Calculated properties

We ran HSE06 ΔSCF on r2SCAN+rVV10 geometries on a C atom (bonded to 2 H, and to 2 Si of the surface) of intact adsorbed CH2 on pristine p(2×2)-reconstructed Si(100) with buckled dimers (areal coverage of 0.85 per square nanometer) and found that its BE(C 1s) relative to E_vac of the surface prior to adsorption (single-line experimental calibration) is 288.60 eV.
When a C atom (bonded to 3 H and N; one of 6 alike) of intact adsorbed SiH(NMe2)3 on clean Cu(111) surface (areal coverage of 1.14 per square nanometer) is calculated with PBEsol ΔSCF on r2SCAN+rVV10 geometries (remark: its lab check passed, but had no case like this), the C 1s binding energy (referenced to the Fermi level, calibrated to one measured line) is 285.49 eV.
When a C atom (bonded to 3 H and C; one of 3 alike) of gaseous tris(methylcyclopentadienyl)scandium (Sc(MeCp)3) (molecule in vacuo) is calculated with PBEsol ΔSCF on r2SCAN+rVV10 geometries (remark: its lab check passed, but lacked some of these elements), the EB(C 1s) (E_vac = 0, calibrated to one experimental line) is 290.50 eV and the C 1s binding energy shift relative to C bonded to 4 H in gas-phase CH4 is -0.34 eV.
We ran RPBE ΔSCF on r2SCAN+rVV10 geometries on a C atom (in C2H5; bonded to 2 H and C, and to 3 Mo of the surface) of reacted AlEt3 (split into C4H10Al (on Mo) and C2H5 (on Mo)) on clean Mo(110) surface (areal coverage of 0.89 per square nanometer) (remark: its lab check passed, but had no case like this; other products may be lower) and found that its C 1s binding energy (referenced to the Fermi level, calibrated to one measured line) is 284.77 eV.
We ran RPBE ΔSCF on r2SCAN+rVV10 geometries on a C atom (bonded to H and 2 C, and to Ru of the surface; one of 6 alike) of intact adsorbed benzene on Ru(0001), with a quarter layer of O in hcp hollows (2×2) (coverage 0.99 per nm²) (remark: its lab check passed, but had no case like this) and found that its C 1s binding energy (referenced to the Fermi level, calibrated to one measured line) is 284.16 eV.
We ran HSE06 ΔSCF on r2SCAN+rVV10 geometries on a C atom (bonded to 3 H and C) of intact adsorbed EtSH on bare monoclinic ZrO2(-111) (coverage 0.75 per nm²) (remark: its lab check passed, but had no case like this) and found that its BE(C 1s) relative to E_vac of the surface prior to adsorption (single-line experimental calibration) is 290.18 eV.
We ran HSE06 ΔSCF on r2SCAN+rVV10 geometries on a C atom (bonded to H, 2 C and Co; one of 5 alike) of intact adsorbed CoCp(CO)2 on bare α-Al2O3(0001) (coverage 0.73 per nm²) (remark: its lab check passed, but had no case like this) and found that its BE(C 1s) relative to E_vac of the surface prior to adsorption (single-line experimental calibration) is 290.88 eV.
We ran HSE06 ΔSCF on r2SCAN+rVV10 geometries on a C atom (in C9H17N2Zr; bonded to 3 H and N; one of 4 alike) of the adsorbed product of the step O-H* + ZrCp(NMe2)3 → O-Zr(C5H5)(NMe2)2* + HNMe2 on α-cristobalite SiO2(101) with 4.9 single silanols per nm² (coverage 0.61 per nm²) (remark: its lab check passed, but had no case like this; the product may have lower forms) and found that its BE(C 1s) relative to E_vac of the surface prior to adsorption (single-line experimental calibration) is 291.20 eV.